First-principles data

Formula & Case & Theory & Remark & Mean electronic dielectric constant \\
\hline
tetragonal (P42/nmc) Hf0.5Zr0.5O2 doped with Y on 6.25% of the cation sites, with compensating vacancies on 1.56% and uncompensated vacancies on 3.12% of the O sites & no applied stress, one SQS realization with cell contents Hf15Zr15Y2O61 & PBEsol & not checked against measurements & 5.75 \\
Al,F-codoped polar orthorhombic ZrO2 (Pca2₁) with Al on 3.12% of cation sites and F on 1.56% of anion sites & no applied stress, one SQS realization with cell contents Zr31AlO63F & r2SCAN & not checked against measurements & 4.95 \\
monoclinic (P21/c) ZrO2 with La on 6.25% and Ge on 3.12% of cation sites and compensating vacancies on 1.56% of O sites & no applied stress, one SQS realization with cell contents Zr29La2GeO63 & HSE06 & not checked against measurements & 4.43 \\
Y,Ga-codoped polar orthorhombic (Pca2_1) Hf0.5Zr0.5O2 with Y on 3.12% and Ga on 3.12% of the cation sites and compensating vacancies on 1.56% of the O sites & no applied stress, one SQS realization with cell contents Hf15Zr15YGaO63 & r²SCAN+rVV10 & not checked against measurements & 4.83 \\
lanthanum and tantalum co-doped tetragonal-phase ZrO2 (P42/nmc), at 6.25% and 6.25% of cation sites, respectively & no applied stress, one SQS realization with cell contents Zr28La2Ta2O64 & HSE06 & not checked against measurements & 4.69 \\
ZrO2 with the monoclinic P21/c structure, Er acceptors on 12.5% of the cation sublattice, O-site vacancies (3.12%) providing charge compensation & no applied stress, one SQS realization with cell contents Zr28Er4O62 & LDA & not checked against measurements & 5.11 \\
tetragonal (P42/nmc) HfO2 with Al on 12.5% of the cation sites, Si on 6.25% of the cation sites and compensating vacancies on 3.12% of the O sites & stress-free, one quasi-random Hf26Al4Si2O62 cell & r2SCAN & not checked against measurements; the tetragonal cell is distorted, and is tetragonal only on average & 4.36 \\
tetragonal (P42/nmc) HfO2 with Y on 6.25% of the cation sites and compensating vacancies on 1.56% of the O sites & stress-free, one quasi-random Hf30Y2O63 cell & r2SCAN & not checked against measurements; the tetragonal cell is distorted, and is tetragonal only on average & 4.66 \\
tetragonal (P42/nmc) phase of HfO2 doped with Y on 6.25% of cation sites, with 1.56% of the O sites vacant for charge compensation & epitaxially strained to the (111) plane of the polar phase at -2% biaxial strain, in its own lowest-energy orientation, single Hf30Y2O63 SQS & LDA & not checked against measurements; the tetragonal cell is distorted, and is tetragonal only on average & 5.12 \\
tetragonal (P42/nmc) HfO2 with Y on 12.5% of the cation sites and compensating vacancies on 3.12% of the O sites, with the dopants filling adjacent cation planes in turn, normal to the polar phase's a axis & no external stress, supercell composition Hf28Y4O62 & LDA & not checked against measurements; the tetragonal cell is distorted, and is tetragonal only on average & 5.04 \\
vacancy-compensated Be-doped Pca2₁ ZrO2, Be on 3.12% of cation sites and vacancies on 1.56% of O sites & no applied stress, one SQS realization with cell contents Zr31BeO63 & HSE06 & not checked against measurements & 4.60 \\
tetragonal (P42/nmc) ZrO2 with N on 3.12% of the anion sites and H on 3.12% of the anion sites & no external stress, supercell composition Zr32O60N2H2 & PBEsol & not checked against measurements & 5.80 \\
vacancy-compensated Sc-doped Pca2₁ Hf0.75Zr0.25O2, Sc on 6.25% of cation sites and vacancies on 1.56% of O sites & no applied stress, one SQS realization with cell contents Hf23Zr7Sc2O63 & LDA & not checked against measurements & 5.19 \\
HfO2 with the monoclinic P21/c structure, Dy acceptors on 12.5% of the cation sublattice, O-site vacancies (3.12%) providing charge compensation & no applied stress, one SQS realization with cell contents Hf28Dy4O62 & r2SCAN & not checked against measurements & 4.44 \\
polar orthorhombic ZrO2 (space group 29) with a cation-site Ti fraction of 18.8% & no applied stress, one SQS realization with cell contents Zr26Ti6O64 & r2SCAN & not checked against measurements & 5.27 \\
(Al, Ta) co-doped monoclinic HfO2 (P21/c) with 12.5% Al and 12.5% Ta on the cation sites & no applied stress, one SQS realization with cell contents Hf24Al4Ta4O64 & HSE06 & not checked against measurements & 4.27 \\